Crystal; Case; Functional; Remark; Isotropic ²⁷Al hyperfine coupling a [MHz]; Axial ²⁷Al hyperfine coupling b (A∥ = a + 2b) [MHz]
wurtzite AlN; platinum replacing aluminum, charge -1, spin 1, about Cs symmetry, nucleus: Al with 4 N at 1.82 to 1.90 Å, 3.04 Å from the atom with the most spin, mean of 2 alike; PBEsol on HSE06 geometries; the isotropic part lacks core polarization; 8.03; 0.58